{"compound": "In2Ga2SSe3", "space_group": "#156", "system": "under uniaxial strain of -1% in the [11-20] direction", "method": "SevenNet-0+D3(BJ) (machine-learned potential)", "lowest ω_opt(Γ) (< 0 if imaginary) [cm⁻¹]": 16.54}